Simulation summary

When polar orthorhombic (Pca21) HfO2 with Pb on 6.25% of the cation sites and compensating vacancies on 3.12% of the O sites (stress-free, one quasi-random Hf30Pb2O62 cell, uniform polarization reversal through the tetragonal structure) is calculated with HSE06 on r²SCAN+rVV10 geometries (remark: not checked against measurements; the tetragonal structure is distorted), the activation barrier for ferroelectric switching is 86.5 meV per formula unit.
When a Ti vacancy in rutile titanium(IV) oxide (charge -1, spin 1/2, about C1 symmetry, nucleus: O with 3 Ti at 1.95 to 1.97 Å, 3.45 Å from the atom with the most spin) is calculated with HSE06 (remark: this charge is never the stable one; the state is in doubt), the p-projected spin magnetization within the atom's PAW sphere is 0.015 electrons.
We ran LAK on r²SCAN geometries on an H atom (neighbours Zn at 1.73 Å (which has 3 O), In at 1.90 Å (5 O); nearest O at 2.74 and 2.83 Å) at an O vacancy holding one H (charge 0; as H on metal; the missing O was bonded to 3 In; nearest metals In at 1.9 Å, In at 2.1 Å, In at 2.5 Å, Zn at 2.6 Å and In at 3.6 Å) in In-Ga-Zn oxide (amorphous, 3:1:1 metal atomic ratio) (remark: not checked against measurements; a learned potential made the glass; this form is never the stable one in HSE06) and found that its ¹H Fermi contact hyperfine coupling is 117 MHz, its smallest-magnitude principal value of the ¹H hyperfine tensor is 113 MHz, its A_mid(¹H) (hyperfine principal value of intermediate magnitude) is 115 MHz and its largest-magnitude principal value of the ¹H hyperfine tensor is 123 MHz.
When SiHCl3* → SiCl3* + H* on the Si-terminated Mo5Si3(110) surface is calculated with optB88-vdW//rev-vdW-DF2 (remark: not checked against measurements), the surface reaction energy ΔE, each adsorbate in its own cell is -1.19 eV.
When the reaction SiIN(C(CH3)(NCH3))(CH3)* → Me-amd* + SiI* on Ru/Si-terminated CsCl-type RuSi(110) (Me-amd: N,N'-dimethylacetamidinate) is calculated with RPBE//rev-vdW-DF2 (remark: the saddle has no imaginary mode on a rigid slab), the barrier height from the adsorbed reactant to the transition state is 0.61 eV.
We ran r²SCAN on an O atom (bonded to 1 In and 2 Ga; 2.88 Å from the defect) at an O vacancy holding two H (charge 0; as two H on metals; the missing O was bonded to 3 In and 1 Zn; nearest metals In at 1.8 Å, Zn at 2.0 Å, In at 2.2 Å, In at 2.6 Å and Ga at 3.5 Å) in amorphous InGaZnO4 (remark: not checked against measurements; a learned potential made the glass; includes a lasting rearrangement of the glass; with the core hole its sign may differ) and found that its initial-state O 1s core-level binding energy shift relative to the O average in the defect-free film is 0.10 eV and its ΔE_B(O 1s, initial state) with respect to the same site in the defect-free cell is -0.07 eV.
We ran HSE06 on an O vacancy in hafnon (hafnium(IV) silicate) (total magnetization (μB): 0 for q = -2, 1 for q = -3) (remark: the spin is unsure; such values missed their lab check) and found that its E_rel (q = -2, from the q = -3 geometry) is 0.92 eV, its dimensionless Huang–Rhys coupling constant S for the defect relaxing in charge state -2 from its charge -3 geometry is 19, its effective vibrational quantum ħΩ at charge -2 along the generalized coordinate Q between charge states -2 and -3 is 38 meV, its E_rel (q = -3, from the q = -2 geometry) is 0.84 eV, its dimensionless Huang–Rhys coupling constant S for the defect relaxing in charge state -3 from its charge -2 geometry is 17 and its effective vibrational quantum ħΩ at charge -3 along the generalized coordinate Q between charge states -2 and -3 is 38 meV.
We ran B2GP-PLYP-D3(BJ)//ωB97X-D3(BJ) on the gas-phase dissociative electron attachment e⁻ + SiH2(NHtBu) → SiH(NHtBu)⁻ + H (remark: not checked against measurements) and found that its reaction threshold energy from thermochemistry at 0 K is 2.19 eV.
When an isolated pair of neutral He and Cs atoms (lowest electronic state found, relative to the separate atoms) is calculated with scalar-relativistic ωB97M-V (remark: not checked against measurements), the interatomic potential at 2.4 Å is 0.384 eV, the interatomic potential at 2.6 Å is 0.220 eV, the interatomic potential at 2.8 Å is 0.138 eV, the interatomic potential at 3 Å is 0.096 eV, the interatomic potential at 3.25 Å is 0.068 eV and the interatomic potential at 3.5 Å is 0.051 eV.
When an Al atom (in Al2Cl5; bonded to 3 Cl, and to 3 Cu of the surface; one of 2 alike) of reacted Al2Cl6 (split into Al2Cl5 (on Cu) and Cl (on Cu)) on bare Cu(111) (coverage 1.14 per nm²) is calculated with r²SCAN+rVV10 (remark: other products may be lower), the smallest bond length d(Al–Cl) is 2.17 Å, the largest bond length d(Al–Cl) is 2.29 Å, the shortest Al–Cu_surf bond distance is 2.47 Å, the longest adsorbate–surface Al–Cu bond is 2.64 Å and the height above the topmost non-hydrogen atom of the adsorbate-free surface is 2.2 Å.
We ran HSE06-D3(BJ)//r²SCAN+rVV10 on the reaction GeH4(g) → GeH3* + H* (dissociative adsorption; GeH3 goes to the Ge atom and H to the Si atom) at the two atoms of one dimer (bare Si and bare Ge) on clean Si0.75Ge0.25(001)-(2×1), coherently strained to the Si lattice constant (−1.0%) (surface cell area 2.36 nm²) (remark: not checked against measurements; one random arrangement of the alloy) and found that its energy of adsorption before reaction, with negative values for bound states is -0.60 eV and its reaction energy for the lowest-energy site found, from separated reactants to product is -2.11 eV.
We ran ωB97M-V//r²SCAN+rVV10 on (allyl)(cyclopentadienyl)palladium adsorbed on α-cristobalite SiO2(101) with 4.9 single silanols per nm² (molecular adsorption, coverage 0.61 nm⁻²) (remark: the same calculation in r2SCAN+rVV10 missed its lab check) and found that its electronic adsorption energy ΔE_ads, exothermic negative is -0.79 eV.
We ran r²SCAN+rVV10 on SiH2(NHtBu)2 adsorbed on bare InP(110) (coverage 0.68 per nm², intact) and found that its slab deformation energy is 0.25 eV, its adsorbate distortion energy is 0.36 eV, its adsorbate-slab interaction energy, excluding deformation energies is -1.94 eV and its nonlocal dispersion contribution to the adsorption energy is -0.61 eV.
We ran rev-vdW-DF2 on CH3C on the Si/Ti-terminated C54 TiSi2(131) surface (a < b < c setting) (remark: this method missed its lab check) and found that its E_form using CH4 gas and H2 gas as references is 1.32 eV.
We ran transition-state theory on r²SCAN+rVV10 on the reaction Hf(MeCp)2Me2 → Hf(MeCp)2Me* + Me* (Hf(MeCp)2Me2 = dimethylbis(methylcyclopentadienyl)hafnium) on amorphous Al2O3 with 7.2 OH per nm² (2.22 nm² cell, gas at 10 Pa) (remark: this method missed its lab check on sticking probabilities; a lower path may exist; includes a surface proton's move; one patch of a glass that a learned potential made; the slab has a lower form; with estimated vibrations) and found that its log₁₀ of the Arrhenius prefactor for the surface reaction starting from the adsorbed state, in s⁻¹, at 250 °C is 11.0 and its log10 k_fwd (k_fwd in s⁻¹, adsorbed reactant) at 250 °C is 1.4.
When a surface Al atom (bonded to 6 Ru and 4 Al, and to W of the adsorbate; 0.1 Å below the adsorbate-free surface's top heavy atom) beside reacted W(CO)6 (split into C4O4W (on Al and Ru) and 2 × CO (on Ru)) on clean RuAl(110) (adsorbate coverage of 1.00 per nm²) is calculated with r²SCAN ΔSCF on r²SCAN+rVV10 geometries (remark: its lab check passed, but had no case like this; other products may be lower), the Al 2p3/2 binding energy shift relative to the substrate peak is 0.18 eV, the initial-state contribution to the Al 2p3/2 core-level shift relative to the substrate peak is 0.32 eV and the relaxation contribution to the Al 2p3/2 chemical shift with respect to the substrate peak is -0.14 eV.
When the aqueous cleavage of the Si-O bond of SiF3-OAs(OH)2 (a cluster model of arsenic-doped oxide) by water (helped by H3PO4) (3 further explicit waters, etchant at 1 mol/L, associative path) is calculated with ωB97M-V/SMD//B3LYP-D4 (remark: this method missed its lab check; the change with temperature is unreliable), the Δ‡G at 80 °C (greatest increase from the reactants or any preceding local minimum) is 52.9 kJ mol⁻¹, the common logarithm of the transition-state theory (TST) rate per bond per second in 1 molar etchant at 80 °C is 5.0, the Δ‡G at 160 °C (greatest increase from the reactants or any preceding local minimum) is 71.9 kJ mol⁻¹ and the common logarithm of the transition-state theory (TST) rate per bond per second in 1 molar etchant at 160 °C is 4.3.
We ran PBEsol ΔSCF on r²SCAN+rVV10 geometries on a surface Zn atom (bonded to 3 O, and to O of the adsorbate; 0.1 Å below the adsorbate-free surface's top heavy atom) beside the adsorbed product of the step MoO2Cl2 → MoO2Cl* + Cl* on wurtzite (B4) ZnO with a bare (10-10) surface (adsorbate coverage of 0.75 per nm²) (remark: its lab check passed, but had no case like this; the product may have lower forms) and found that its Zn 2p3/2 binding energy shift relative to the substrate peak is 0.20 eV.
We ran LAK ΔSCF on r²SCAN geometries on an O atom (neighbours Zn at 1.94 Å (which has 4 O), Zn at 1.95 Å (5 O), Zn at 1.97 Å (4 O), In at 2.08 Å (6 O)) in amorphous In-Ga-Zn oxide (In:Ga:Zn = 1:3:6) (defect-free, quenched sample 2) (remark: not checked against measurements; a learned potential made the glass) and found that its O 1s BE shift vs. mean O BE of the defect-free film is -0.44 eV.
We ran HSE06-D3(BJ)//r²SCAN+rVV10 with a ωB97M-V cluster correction on the etch step (*Ge)(*Si)SiCl2 → the surface without it + SiCl2(g) (SiCl2 leaving; once the site has reacted with 1 HCl) on Si0.5Ge0.5(100)-(2×1), with one Cl on each dimer atom (1.22 nm² cell) (remark: r2SCAN+rVV10 missed its lab check on desorption; includes the strain of a crowded layer; one random arrangement of the alloy; the product is barely a minimum) and found that its desorption energy of the product molecule is 0.71 eV.
We ran HSE06 on a silicon divacancy in 4H-carborundum (P63mc) (first defect on the hexagonal (h) and second on the cubic (k) Si site, net magnetic moment 6 μB at q = -2 and 5 μB at q = -3, not the lowest-energy form but a metastable one at q = -2 and -3) (remark: the same atoms are lower as another defect; the pair isn't bound at some charges) and found that its trap level E_t − E_v (2−/3−) is 2.67 eV and its trap depth E_c − E_t (2−/3−) is 0.47 eV.
We ran harmonic transition-state theory on optB88-vdW//rev-vdW-DF2 on the surface reaction Ti(CH3)Cl3* + AlH2* → Ti(CH3)Cl2* + AlH2Cl* on the Al-terminated γ-TiAl(110) surface (remark: the same calculation in rev-vdW-DF2 missed its lab check on barriers) and found that its log10 k_fwd (s⁻¹ per site, unit coverages) at 200 °C is 8.8, its log10 k_fwd (s⁻¹ per site, unit coverages) at 300 °C is 9.5 and its log10 k_fwd (s⁻¹ per site, unit coverages) at 400 °C is 10.0.
We ran HSE06 ΔSCF on r²SCAN geometries on a Zn atom (neighbours O at 1.98, 2.01, 2.03 and 2.05 Å; nearest metal Zn at 3.14 Å; 2.38 Å from the defect) at interstitial H (charge +1; as a hydroxyl; nearest metals Zn at 2.3 Å, Zn at 2.4 Å, Zn at 2.4 Å, In at 2.5 Å and Ga at 3.0 Å) in In-Ga-Zn oxide (amorphous, 4:2:3 metal atomic ratio) (remark: not checked against measurements; a learned potential made the glass; without the cell's charged background, about 0.2 eV higher per unit of positive charge) and found that its Zn 2p BE shift vs. mean Zn BE of the defect-free film is 0.75 eV.
When the reaction Ru(acac)3* → Ru(CH3C(O)CHC(CH2)O)(acac)2* + H* on Ru(0001) precovered with 5.0 H per nm² (1.59 nm² cell, acac: acetylacetonate) is calculated with harmonic transition-state theory on r²SCAN+rVV10//rev-vdW-DF2 (remark: the same calculation in rev-vdW-DF2 missed its lab check on clean surfaces' barriers; the search may have missed a lower arrangement of the layer; any barrier to entering the layer is left out; may be too fast, as any rise to the separated fragments isn't counted), the base-10 logarithm of the reaction probability per incident gas molecule at 300 °C, if not blocked by the layer is 0.0.